DFT results

| Formula | Space group | experiment | Theory | Remark | Result |
|---|---|---|---|---|---|
| BeCdSn2Bi4 | I-4 | - | PET-OMAD-S (machine-learned potential) | without LO-TO splitting | top zone-centre optical mode 422 cm^-1 |
| orthorhombic Ag₂SiSe₃ | Cmc2₁ | - | r2SCAN | - | electron band mass 0.15 m_0 |
| LiCu2VS4 | P-42m | - | r2SCAN | doubtful | directionally averaged hole effective mass (harmonic mean) 0.845 m_0 |
| wurtzite ZnTe | - | ZnTe (F-43m): formation enthalpy -117.6 kJ/mol | HSE06 | doubtful: it includes the strain energy of another functional's geometry | E_f -0.6 eV/atom |